Formula	System	Functional	Remark	Result
gaseous Si(OMe)3(StBu)	name: (tert-butanethiolato)trimethoxysilane	binary-encounter-Bethe (BEB) theory on G0W0 levels//ωB97X-D3(BJ)	this method missed its lab check	maximum total electron-impact ionization cross section 32.8 Å²
gaseous La(OAc)3	name: tris(acetato)lanthanum	binary-encounter-Bethe (BEB) theory on Hartree-Fock orbitals with an ωB97M-V threshold	not checked against measurements	maximum total electron-impact ionization cross section 25.3 Å²; peak position of the electron-impact ionization cross section 90 eV